Computed values

r²SCAN run on TaGa2Ge2 [Pmma] finished: mean atomic volume = 18.1 Å³/atom